First-principles data

CsRb2Cu3(AsO4)2 in R-3m, #166 by r2SCAN meta-GGA → magnetic moment 0.0 Bohr magnetons per atom
Ag2ScAlSi4O12 in C2, #5 by HSE06 hybrid DFT → magnetic moment 0.0 Bohr magnetons per atom
Ca2LaYGa2O8 in P2_1/m, #11 by HSEsol → magnetic moment 0.0 Bohr magnetons per atom
NaTaTe2 in P31m, #157 by r2SCAN+rVV10 → magnetic moment 0.0 Bohr magnetons per atom
Sr2SnGeS4 in Cm by r2SCAN meta-GGA → magnetic moment 0.0 Bohr magnetons per atom
K9Ga25As20 in P-43m, #215 by r2SCAN+rVV10 → magnetic moment 0.0 Bohr magnetons per atom
AcAs in Fm-3m, #225 by r2SCAN+rVV10 → magnetic moment 0.0 Bohr magnetons per atom
Co4Ge5 in P-4c2 by r2SCAN meta-GGA → magnetic moment 0.0 Bohr magnetons per atom
Ti2Ta14WSi4B18 in Cmmm, #65 by r2SCAN meta-GGA → magnetic moment 0.0 Bohr magnetons per atom
La3CBi in Cmmm, #65 by r2SCAN meta-GGA (remark: the magnetic order is undecided) → magnetic moment 0.1 Bohr magnetons per atom
KY3Te4 in R-3m, #166 by r2SCAN+rVV10 → magnetic moment 0.0 Bohr magnetons per atom
VFe6Si6 in Immm, #71 by r2SCAN meta-GGA (remark: the magnetic order is undecided) → magnetic moment 0.0 Bohr magnetons per atom
Cs3CaSn2Br9 in Ima2 by r2SCAN+rVV10 → magnetic moment 0.0 Bohr magnetons per atom
Mn2Co5Ir13 in R3m, #160 by r2SCAN meta-GGA → magnetic moment 0.0 Bohr magnetons per atom
RbHf4N5 in P6_3mc, #186 by r2SCAN meta-GGA → magnetic moment 0.0 Bohr magnetons per atom
Ba5Ag6C32 in P2/m, #10 by r2SCAN+rVV10 → magnetic moment 0.0 Bohr magnetons per atom